Q: What does GGA-PBEsol give for CoNi5 (0 0 1) (space group No. 10) (12.0 Å film)?
A: The magnetic moment is 0.83 μB/atom.

Task: estimate the r²SCAN result for Ti8Co5Ir3 (space group No. 139).
Answer: magnetic moment 0.44 μB/atom

Task: estimate the HSE result for LiSr2RuO6 (1 0 0) (space group No. 87) (10.9 Å film).
Answer: magnetic moment 0.10 μB/atom

Q: What does r²SCAN give for PuAl4 (1 0 0) (space group No. 74) (4.4 Å film) (remark: not the ground state)?
A: The magnetic moment is 1.23 μB/atom.

Q: What does GGA-PBEsol give for Rb2RuCl4Br2 (space group No. 139)?
A: The magnetic moment is 0.22 μB/atom.

Task: estimate the rVV10 result for a sheet of HoSI (space group Pmmn) (1 layer).
Answer: magnetic moment 1.33 μB/atom

Q: What does r²SCAN give for Pd2Ni (0 0 1) (space group No. 12) (11.6 Å film)?
A: The magnetic moment is 0.53 μB/atom.

Task: estimate the SOGGA result for Mn2AlZn (space group No. 123).
Answer: magnetic moment 1.36 μB/atom

Task: estimate the r²SCAN result for the (11-20) surface of KMnSbI6 (space group P312) (11.3 Å film).
Answer: magnetic moment 0.56 μB/atom

Task: estimate the HSE result for NaReF6 (0 0 1) (space group No. 225) (8.4 Å film).
Answer: magnetic moment 0.25 μB/atom

Task: estimate the vdW-DF2 result for the (001) surface of BaAgCrTe3 (space group P21/m) (9.5 Å film).
Answer: magnetic moment 0.50 μB/atom

Q: What does GGA-PBEsol give for the (100) surface of Ir2Ni8Zn (space group C2/m) (12.2 Å film)?
A: The magnetic moment is 0.33 μB/atom.